Task: estimate the DSH result for Fr3TeSe (P-6, #174).
Answer: theoretical band gap Eg 3.18 eV